Simulation summary

1. Co2 La2 Te1 (P6₃/mmc): r2SCAN reflectance (λ = 450 nm) 43 %, reflectance (λ = 550 nm) 44 %, reflectance (λ = 633 nm) 44 %, reflectance (λ = 650 nm) 44 %
2. Au1 Ca1 Pd3 (Imma): r2SCAN reflectance (λ = 450 nm) 51 %, reflectance (λ = 550 nm) 57 %, reflectance (λ = 633 nm) 57 %, reflectance (λ = 650 nm) 57 %
3. Pd1 Rh1 Sn4 Sr2 (Amm2): r2SCAN reflectance (λ = 450 nm) 44 %, reflectance (λ = 550 nm) 41 %, reflectance (λ = 633 nm) 43 %, reflectance (λ = 650 nm) 44 %
4. HfZr2Pt9 (P4/mmm): r2SCAN reflectance (λ = 450 nm) 59 %, reflectance (λ = 550 nm) 54 %, reflectance (λ = 633 nm) 60 %, reflectance (λ = 650 nm) 61 %
5. Nb3CoAl3Ge2 (P-62m): r2SCAN reflectance (λ = 450 nm) 49 %, reflectance (λ = 550 nm) 57 %, reflectance (λ = 633 nm) 57 %, reflectance (λ = 650 nm) 56 %
6. Cr4 Mn1 V5 (P4/mmm): r2SCAN reflectance (λ = 450 nm) 57 %, reflectance (λ = 550 nm) 53 %, reflectance (λ = 633 nm) 51 %, reflectance (λ = 650 nm) 51 %
7. La2PdPt (R-3m): r2SCAN reflectance (λ = 450 nm) 37 %, reflectance (λ = 550 nm) 52 %, reflectance (λ = 633 nm) 77 %, reflectance (λ = 650 nm) 76 %
8. Au8 Ga2 Y1 (C2/m): r2SCAN reflectance (λ = 450 nm) 62 %, reflectance (λ = 550 nm) 66 %, reflectance (λ = 633 nm) 69 %, reflectance (λ = 650 nm) 69 %